[HSE06 on r2SCAN geometries] non-crystalline In–Ga–Zn oxide with [In]:[Ga]:[Zn] = 10:1:1, O atom (bonded to 3 In and 1 Ga; 2.47 Å from the defect) at interstitial H (charge +1; as a hydroxyl; nearest metals In at 2.5 Å, In at 2.6 Å, In at 2.7 Å, In at 2.9 Å and In at 3.1 Å) (remark: such values missed their lab check; a learned potential made the glass; includes a lasting rearrangement of the glass): oxygen-17 quadrupolar coupling C_Q = 2.79 MHz
[LAK on r2SCAN geometries] non-crystalline In–Ga–Zn oxide with [In]:[Ga]:[Zn] = 5:1:3, O atom (bonded to 2 In and 1 Zn; to 2 In, 1 Ga and 1 Zn without the defect; 3.64 Å from the defect) at interstitial H (charge +1; as a hydroxyl; nearest metals In at 2.5 Å, In at 2.7 Å, Zn at 2.8 Å, In at 2.9 Å and In at 3.0 Å) (remark: such values missed their lab check; a learned potential made the glass): oxygen-17 quadrupolar coupling C_Q = 2.81 MHz
[r2SCAN meta-GGA] amorphous In-Ga-Zn oxide (In:Ga:Zn = 1:1:2), O atom (bonded to 1 In, 1 Ga and 2 Zn at 1.89 to 2.32 Å), defect-free, quenched sample 4 (remark: such values missed their lab check; a learned potential made the glass): oxygen-17 quadrupolar coupling C_Q = 2.79 MHz, EFG asymmetry parameter η = 0.64
[HSE06 on r2SCAN geometries] non-crystalline InGaZnO4, O atom (bonded to 3 In and 1 Zn at 2.06 to 2.24 Å), quenched structure 8, no defects (remark: such values missed their lab check; a learned potential made the glass; the sign means little, as η is near 1): oxygen-17 quadrupolar coupling C_Q = -3.14 MHz
[HSE06 on r2SCAN geometries] a-In-Zn-O (cation ratio In:Zn = 1:2), O atom (bonded to 3 In and 1 Zn; 2.71 Å from the defect) at an O vacancy holding one H (charge +1; as H on metal; the missing O was bonded to 4 In; nearest metals In at 1.9 Å, In at 2.2 Å, In at 2.5 Å, Zn at 2.9 Å and In at 2.9 Å) (remark: such values missed their lab check; a learned potential made the glass): oxygen-17 quadrupolar coupling C_Q = 3.03 MHz
[HSE06 on r2SCAN geometries] non-crystalline In–Ga–Zn oxide with [In]:[Ga]:[Zn] = 3:1:1, O atom (bonded to 3 In and 1 Zn at 1.96 to 2.32 Å), quenched structure 3, no defects (remark: such values missed their lab check; a learned potential made the glass): oxygen-17 quadrupolar coupling C_Q = -2.14 MHz
[HSE06 on r2SCAN geometries] non-crystalline In–Ga–Zn oxide with [In]:[Ga]:[Zn] = 1:1:4, O atom (bonded to 1 In, 1 Ga and 2 Zn; 2.87 Å from the defect) at interstitial H (charge +1; as a hydroxyl; nearest metals Ga at 2.5 Å, Zn at 2.5 Å, Zn at 2.6 Å, Zn at 2.7 Å and In at 2.8 Å) (remark: such values missed their lab check; a learned potential made the glass): oxygen-17 quadrupolar coupling C_Q = 2.10 MHz
[HSE06 on r2SCAN geometries] amorphous In-Ga oxide (In:Ga = 3:1), O atom (bonded to 2 In and 1 Ga; to 1 In and 2 Ga without the defect; 2.77 Å from the defect) at an O vacancy holding one H (charge -1; as H on metal; the missing O was bonded to 3 In and 1 Ga; nearest metals In at 2.1 Å, Ga at 2.2 Å, In at 2.5 Å, In at 2.7 Å and In at 3.7 Å) (remark: such values missed their lab check; a learned potential made the glass; it may ionize in a larger cell; metals trap two of the electrons, and in HSE06 such forms are almost never as stable as charge +1): oxygen-17 quadrupolar coupling C_Q = 3.53 MHz
[LAK on r2SCAN geometries] non-crystalline In–Ga–Zn oxide with [In]:[Ga]:[Zn] = 5:1:6, O atom (bonded to 2 In and 2 Zn; 3.86 Å from the defect) at an O vacancy holding one H (charge -1; as H on metal; the missing O was bonded to 1 In, 1 Ga and 1 Zn; nearest metals Ga at 1.6 Å, In at 2.2 Å, Zn at 2.9 Å, In at 3.3 Å and In at 3.5 Å) (remark: such values missed their lab check; a learned potential made the glass; it may ionize in a larger cell; metals trap two of the electrons, and in HSE06 such forms are almost never as stable as charge +1): oxygen-17 quadrupolar coupling C_Q = 4.42 MHz
[LAK on r2SCAN geometries] a-In-Zn-O (cation ratio In:Zn = 1:5), O atom (bonded to 2 In and 2 Zn; 3.49 Å from the defect) at an O vacancy (charge +2; the missing O was bonded to 4 Zn; nearest metals Zn at 1.7 Å, Zn at 2.1 Å, Zn at 2.9 Å, Zn at 2.9 Å and Zn at 3.0 Å) (remark: such values missed their lab check; a learned potential made the glass): oxygen-17 quadrupolar coupling C_Q = 1.94 MHz
[r2SCAN meta-GGA] a-Ga-Zn-O (cation ratio Ga:Zn = 1:2), O atom (bonded to 1 Ga and 3 Zn; 2.88 Å from the defect) at an O vacancy holding one H (charge +1; as H on metal; the missing O was bonded to 2 Ga and 1 Zn; nearest metals Ga at 1.8 Å, Zn at 1.9 Å, Zn at 2.5 Å, Ga at 3.2 Å and Zn at 3.6 Å) (remark: such values missed their lab check; a learned potential made the glass; includes a lasting rearrangement of the glass): oxygen-17 quadrupolar coupling C_Q = 3.56 MHz, EFG asymmetry parameter η = 0.14
[HSE06 on r2SCAN geometries] amorphous In-Zn oxide (In:Zn = 2:1), O atom (bonded to 2 In and 2 Zn at 1.99 to 2.23 Å), defect-free, quenched sample 2 (remark: such values missed their lab check; a learned potential made the glass): oxygen-17 quadrupolar coupling C_Q = 2.06 MHz
[r2SCAN with semicore states] non-crystalline In–Ga–Zn oxide with [In]:[Ga]:[Zn] = 1:3:2, O atom (bonded to 2 Ga and 1 Zn at 1.85 to 2.04 Å) (the higher in coupling of 2 such), quenched structure 7, no defects (remark: such values missed their lab check; a learned potential made the glass): oxygen-17 quadrupolar coupling C_Q = 4.28 MHz
[HSE06 on r2SCAN geometries] amorphous In-Ga-Zn oxide (In:Ga:Zn = 2:1:2), O atom (bonded to 2 In and 2 Zn; 3.53 Å from the defect) at an O vacancy (charge 0; the missing O was bonded to 3 In and 1 Ga; nearest metals Ga at 1.6 Å, In at 1.9 Å, In at 2.4 Å, In at 2.4 Å and Ga at 3.5 Å) (remark: such values missed their lab check; a learned potential made the glass): oxygen-17 quadrupolar coupling C_Q = 2.28 MHz
[HSE06 on r2SCAN geometries] amorphous In-Zn oxide (In:Zn = 1:1), O atom (bonded to 2 In and 1 Zn; 2.50 Å from the defect) at an O vacancy holding one H (charge -1; as H on metal; the missing O was bonded to 4 In; nearest metals In at 1.9 Å, In at 2.1 Å, In at 2.3 Å, In at 2.6 Å and Zn at 3.1 Å) (remark: such values missed their lab check; a learned potential made the glass; it may ionize in a larger cell; metals trap two of the electrons, and in HSE06 such forms are almost never as stable as charge +1): oxygen-17 quadrupolar coupling C_Q = 5.33 MHz
[r2SCAN with semicore states] non-crystalline In–Ga–Zn oxide with [In]:[Ga]:[Zn] = 2:1:1, O atom (bonded to 1 Ga and 2 Zn at 1.84 to 1.99 Å), quenched structure 6, no defects (remark: such values missed their lab check; a learned potential made the glass): oxygen-17 quadrupolar coupling C_Q = 3.98 MHz
[LAK on r2SCAN geometries] non-crystalline In–Ga–Zn oxide with [In]:[Ga]:[Zn] = 2:2:1, O atom (bonded to 1 In and 2 Zn; 3.77 Å from the defect) at interstitial H (charge +1; as a hydroxyl; nearest metals Ga at 2.4 Å, Zn at 2.6 Å, In at 2.7 Å, Ga at 2.8 Å and In at 2.9 Å) (remark: such values missed their lab check; a learned potential made the glass): oxygen-17 quadrupolar coupling C_Q = 4.46 MHz
[r2SCAN meta-GGA] non-crystalline In2O3, O atom (bonded to 4 In; 2.95 Å from the defect) (the lower in coupling of 2 such) at interstitial H (charge -1; as H on metal; nearest metals In at 1.8 Å, In at 1.9 Å, In at 2.8 Å, In at 2.9 Å and In at 3.5 Å) (remark: such values missed their lab check; a learned potential made the glass; usually not the lowest form at this charge): oxygen-17 quadrupolar coupling C_Q = -1.96 MHz, EFG asymmetry parameter η = 0.83
[LAK on r2SCAN geometries] non-crystalline In–Ga–Zn oxide with [In]:[Ga]:[Zn] = 3:1:2, O atom (bonded to 2 Ga and 1 Zn; 3.29 Å from the defect) at an O vacancy (charge 0; the missing O was bonded to 2 In and 1 Ga; nearest metals In at 1.7 Å, In at 2.3 Å, Ga at 2.4 Å, Ga at 3.1 Å and Zn at 3.5 Å) (remark: such values missed their lab check; a learned potential made the glass; it may ionize in a larger cell): oxygen-17 quadrupolar coupling C_Q = 5.35 MHz
[r2SCAN meta-GGA] non-crystalline In–Ga–Zn oxide with [In]:[Ga]:[Zn] = 2:1:3, O atom (bonded to 1 In, 1 Ga and 2 Zn; 3.33 Å from the defect) at an O vacancy holding one H (charge +1; as H on metal; the missing O was bonded to 2 In and 1 Zn; nearest metals Zn at 1.8 Å, In at 2.0 Å, In at 2.3 Å, In at 3.3 Å and Zn at 3.5 Å) (remark: such values missed their lab check; a learned potential made the glass): oxygen-17 quadrupolar coupling C_Q = -1.42 MHz, EFG asymmetry parameter η = 0.55
[HSE06 on r2SCAN geometries] a-In-Ga-O (cation ratio In:Ga = 2:1), O atom (bonded to 3 In and 1 Ga; 2.44 Å from the defect) at an O vacancy (charge 0; the missing O was bonded to 3 In and 1 Ga; nearest metals In at 1.7 Å, In at 2.0 Å, Ga at 2.2 Å, In at 2.7 Å and Ga at 3.3 Å) (remark: such values missed their lab check; a learned potential made the glass; includes a lasting rearrangement of the glass): oxygen-17 quadrupolar coupling C_Q = -3.26 MHz
[LAK on r2SCAN geometries] amorphous Ga-Zn oxide (Ga:Zn = 5:1), O atom (bonded to 3 Ga; 3.71 Å from the defect) at interstitial H (charge -1; as a hydroxyl; nearest metals Ga at 2.3 Å, Zn at 2.4 Å, Ga at 2.5 Å, Ga at 2.6 Å and Ga at 2.7 Å) (remark: such values missed their lab check; a learned potential made the glass; metals trap two of the electrons, and in HSE06 such forms are almost never as stable as charge +1; includes a lasting rearrangement of the glass): oxygen-17 quadrupolar coupling C_Q = 5.24 MHz
[LAK on r2SCAN geometries] non-crystalline In–Ga–Zn oxide with [In]:[Ga]:[Zn] = 4:1:1, O atom (bonded to 4 In at 2.06 to 2.28 Å), quenched structure 2, no defects (remark: such values missed their lab check; a learned potential made the glass; the sign means little, as η is near 1): oxygen-17 quadrupolar coupling C_Q = 2.38 MHz
[HSE06 on r2SCAN geometries] amorphous Ga-Zn oxide (Ga:Zn = 2:1), O atom (bonded to 2 Ga and 2 Zn at 1.86 to 2.49 Å), defect-free, quenched sample 2 (remark: such values missed their lab check; a learned potential made the glass): oxygen-17 quadrupolar coupling C_Q = 5.58 MHz